Computed values

r2SCAN meta-GGA gives an H at an O vacancy site in amorphous In Sn oxide with In and Sn in the atomic ratio 5:1 (H attached to In (1.80 Å) and a second In (2.00 Å), 2.32 Å from the closest O, charge state q = 0) (remark: a learned potential made the glass) a Bader charge of H of -0.39 e.